DFT results

Crystal; Symmetry; Case; Theory; Remark; Result
wurtzite AlN; P63mc; Re on Al's site, net spin 1 μB at charge +1 and 0 μB at charge 0; HISS; such values missed their lab check; "structural relaxation energy of the q = +1 state from the atomic positions of the q = 0 state 0.77 eV; S (q = +1, from the q = 0 geometry) 17; energy of the effective phonon mode at charge +1, 1D configuration coordinate for the +1/0 transition 38 meV; structural relaxation energy of the q = 0 state from the atomic positions of the q = +1 state 0.76 eV; S (q = 0, from the q = +1 geometry) 17; energy of the effective phonon mode at charge 0, 1D configuration coordinate for the +1/0 transition 38 meV"
dissociation of adsorbed CH3CH(CH3)OH into adsorbed CH3CH(CH3)O and H on C2H5-precovered Ru(0001) (4.9 C2H5 per nm²); -; 1.02 nm² cell; RPBE//rev-vdW-DF2; "the layer has a lower arrangement that the search missed; the search may have missed a lower arrangement of the layer"; ΔΔE_TS (covered − clean, each vs. gas phase) 0.68 eV
α-quartz SiO2; P3221; C on O's site next to interstitial Na, charge 0, spin 1/2, about C1 symmetry, nucleus: O with 2 Si at 1.61 to 1.62 Å, 2.8 Å from the atom with the most spin; r²SCAN on HSE06 geometries; in a test radical the isotropic part was over 25% off the all-electron value; "¹⁷O isotropic hyperfine coupling constant -11.4 MHz; ¹⁷O anisotropic hfi parameter (A∥ − a)/2 -4.39 MHz"
baddeleyite (ZrO2); -; V_O–La_Zr, charge +2, spin 1/2, on the O site with 3 Zr at a mean 2.09 Å, about C1 symmetry, nucleus: O with 3 Zr at 2.04 to 2.16 Å, 2.77 Å from the atom with the most spin; hybrid DFT (HSE06); -; "¹⁷O principal hyperfine coupling constant (smallest in magnitude) -0.06 MHz; ¹⁷O A-tensor eigenvalue of intermediate magnitude 0.18 MHz; oxygen-17 hyperfine interaction tensor eigenvalue farthest from zero -20.1 MHz; A_iso^core(¹⁷O) 5.57 MHz"
pristine (001) facet of m-HfO2; -; "surface Hf atom (bonded to 6 O, and to F of the adsorbate; 1.2 Å below the adsorbate-free surface's top heavy atom) beside reacted NF3 (split into N (on O) and 3 × F (on Hf)), coverage 0.95 per nm²"; r²SCAN ΔSCF on r²SCAN+rVV10 geometries; "its lab check passed, but had no case like this; the surface is metastable, as it has a lower form; other products may be lower; less sure for a transition metal in a compound"; "EB(Hf 4f7/2) − EB(substrate Hf 4f7/2) 0.10 eV; Hf 4f7/2 core-level shift excluding final-state screening, relative to the same line of the substrate -0.11 eV; final-state contribution to the Hf 4f7/2 core-level shift relative to the substrate peak 0.21 eV"
hydrolytic Si–O bond scission by water alone in aqueous SiF3-OTi(OH)3 (a molecular model of titanium silicate); -; 3 further explicit waters, in pure water, associative path; LC-ωPBE-D3(BJ)/SMD//B3LYP-D4; "this method missed its lab check; the vibrations don't confirm a saddle; includes the metal's uptake of water; the metal may hold too few waters; forms with a further bridge, which can be much lower, were left out"; ΔG‡ for Si-O bond cleavage via TS3 measured from the separated reactants at 25 °C 47.4 kJ mol⁻¹
amorphous indium zinc oxide with an atomic In:Zn ratio of 5:1; -; O atom (bonded to 3 In at 2.05 to 2.18 Å), defect-free, quenched sample 4; LAK on r²SCAN geometries; "such values missed their lab check; a learned potential made the glass"; ¹⁷O quadrupolar coupling constant C_Q 5.33 MHz
Ge(100)-(2×1), with one H on each dimer atom; -; "gain peak (mostly the C-H stretch of CH3 bonded to N; the lower in wavenumber of 2 such) in the infrared difference spectrum (after less before, reacting groups only, field normal to the surface, 20 cm-1 line width) of the step Ge-H* + SiMe3(NMe2) → Ge-NMe2* + SiHMe3, 1.3 nm² cell"; r²SCAN+rVV10; "not checked against measurements; the product may have lower forms"; per-cell gain in infrared absorption intensity, given as that of one equally tall line 11 km/mol